DD-r2SCANH run on Li8N2Te in I41md, No. 109, arsenic dopant on a tellurium site, site fraction 1/4 finished: calculated electronic gap between occupied and empty levels = 0.000 eV, largest single-site spin moment (m_max) = 0.187 μB
BLYP run on Al4NP3 in Amm2, No. 38, gallium dopant on an aluminum site (next to 4 P), site fraction 1/24 finished: calculated electronic gap between occupied and empty levels = 0.019 eV
r2SCAN+SOC run on Ga6AsSb5 in R3, No. 146 finished: calculated electronic gap between occupied and empty levels = 0.000 eV
BEEF-vdW run on Ge5Si in P-1, No. 2, aluminum dopant on a germanium site (site 5 of 5), site fraction 1/20 finished: calculated electronic gap between occupied and empty levels = 0.000 eV
r2SCAN+D3(BJ) run on In8Te3Se3S2 in Pm, No. 6, neutral indium-on-tellurium antisite (site 2 of 3), 32 atoms/cell finished: calculated electronic gap between occupied and empty levels = 0.000 eV
HSE06+D3(BJ) run on BSF in Amm2, No. 38, bromine dopant on a sulfur site, site fraction 1/8 finished: calculated electronic gap between occupied and empty levels = 0.000 eV
M06-SX run on Zr2Ba2O5 in P4/mmm, No. 123 (remark: doubtful: the k-points may have missed a band edge, or a crossing of bands) finished: calculated electronic gap between occupied and empty levels = 0.168 eV
r2SCAN50 run on ZrHf3Sr4O12 in P-1, No. 2, phosphorus dopant on an oxygen site (site 6 of 6), site fraction 1/24 finished: calculated electronic gap between occupied and empty levels = 4.514 eV, total magnetization of the cell = 1 μB, largest single-site spin moment (m_max) = 0.515 μB
r2SCAN+D3(BJ)-ATM run on GaInAsSb in P-4m2, No. 115, tin dopant on an arsenic site (next to 4 Ga), site fraction 1/8 finished: calculated electronic gap between occupied and empty levels = 0.000 eV
rev-vdW-DF2 run on Hg5Se3Te2 in Cm, No. 8 finished: calculated electronic gap between occupied and empty levels = 0.000 eV
DD-RSH-CAM run on CoCs3Cl5 in I4/mcm, No. 140, neutral interstitial lithium, 36 atoms/cell finished: calculated electronic gap between occupied and empty levels = 3.807 eV, total magnetization of the cell = 11 μB, largest single-site spin moment (m_max) = 2.801 μB
DFT-HSE06 run on AlIn4P4As in Imm2, No. 44, ruthenium dopant on an indium site (site 3 of 4), site fraction 1/20 finished: calculated electronic gap between occupied and empty levels = 0.697 eV, total magnetization of the cell = 1 μB, largest single-site spin moment (m_max) = 0.484 μB
DD-r2SCANH run on ZrS3 in P21/m, Pb substituting for Zr, 1 in 8 finished: calculated electronic gap between occupied and empty levels = 1.084 eV, total magnetization of the cell = 2 μB, largest single-site spin moment (m_max) = 0.280 μB
DFT-r2SCAN run on Cd2KCsP2 in P-3m1, No. 164, neutral missing phosphorus atom, 24 atoms/cell (remark: doubtful: the moment doesn't fit the electron count, so bands are partly filled on this k-mesh) finished: calculated electronic gap between occupied and empty levels = 0.000 eV
AM05 run on rh-indium oxide, gold dopant on an indium site, site fraction 1/12 finished: calculated electronic gap between occupied and empty levels = 0.000 eV
DFT-HSE06 run on Cr2Tl2BaO8 in R-3m, No. 166, neutral missing oxygen atom (2-fold site), 26 atoms/cell finished: calculated electronic gap between occupied and empty levels = 2.438 eV, total magnetization of the cell = 2 μB, largest single-site spin moment (m_max) = 1.903 μB
DFT-PBEsol run on SrTi2Nb2O6 in Cmmm, N substituting for O (3-fold site), 1 in 18 finished: calculated electronic gap between occupied and empty levels = 0.000 eV
GFN1-xTB (tight binding) run on AlB5N6 in P3m1, No. 156, gallium dopant on a boron site (site 5 of 5), doped with 5% gallium finished: calculated electronic gap between occupied and empty levels = 0.560 eV
HISS run on GaInScN3 in P-3m1, No. 164, titanium dopant on a scandium site, site fraction 1/8 finished: calculated electronic gap between occupied and empty levels = 2.054 eV, total magnetization of the cell = 1 μB, largest single-site spin moment (m_max) = 0.784 μB
HSE06+D3(BJ) run on ZrSe2Br2 in P-1, No. 2, neutral native bromine interstitial, 30 atoms/cell finished: calculated electronic gap between occupied and empty levels = 0.770 eV, total magnetization of the cell = 1 μB, largest single-site spin moment (m_max) = 0.310 μB
DFT-HSE06 run on SnCd18Se17 in R3m, No. 160 finished: calculated electronic gap between occupied and empty levels = 0.000 eV, largest single-site spin moment (m_max) = 0.517 μB
rev-vdW-DF2 run on CdSnO2 in Pmm2 (remark: doubtful: a label or description may not fit the structure that was computed) finished: calculated electronic gap between occupied and empty levels = 0.391 eV
DFT-HSE06 run on alpha-molybdenum trioxide, gold dopant on a molybdenum site, doped with 25% gold (remark: doubtful: the moment doesn't fit the electron count, so bands are partly filled on this k-mesh) finished: calculated electronic gap between occupied and empty levels = 0.000 eV, total magnetization of the cell = 1.5 μB, largest single-site spin moment (m_max) = 0.858 μB
GAM run on PdTiSi in Pnma, No. 62, silver dopant on a palladium site, site fraction 1/8 finished: calculated electronic gap between occupied and empty levels = 0.000 eV
HISS run on Bi2NiF8, neutral missing bismuth atom in a sheet, 33 atoms/cell finished: calculated electronic gap between occupied and empty levels = 1.678 eV, total magnetization of the cell = 7 μB, largest single-site spin moment (m_max) = 2.343 μB
DFT-HSE06 run on Al2Ga5As4Sb3 in P1, No. 1, neutral antimony-on-gallium antisite (site 5 of 5), 42 atoms/cell finished: calculated electronic gap between occupied and empty levels = 0.185 eV, total magnetization of the cell = 0.000 μB, largest single-site spin moment (m_max) = 0.000 μB
vdW-DF2 run on In8N3As5 in Pmm2 finished: calculated electronic gap between occupied and empty levels = 0.000 eV
SCAN+rVV10 run on AlGaSb2 in C222, No. 21, neutral missing antimony atom (site 2 of 2), 24 atoms/cell finished: calculated electronic gap between occupied and empty levels = 0.000 eV
DFT-r2SCAN run on Sr2BaO in Fd-3m, No. 227, neutral missing strontium atom, 32 atoms/cell finished: calculated electronic gap between occupied and empty levels = 0.000 eV
DFT-HSE06 run on Ga6PAs2Sb3 in P3m1, No. 156, neutral interstitial oxygen, 48 atoms/cell finished: calculated electronic gap between occupied and empty levels = 0.077 eV
r2SCAN+D3(BJ) run on Al2InB2As5 in R3m, No. 160, tin dopant on an arsenic site (site 3 of 5), site fraction 1/15 finished: calculated electronic gap between occupied and empty levels = 0.000 eV
GW (G₀W₀@r2SCAN) run on VMgO3 in Cmcm, No. 63, molybdenum dopant on a vanadium site, site fraction 1/6 finished: calculated electronic gap between occupied and empty levels = 2.729 eV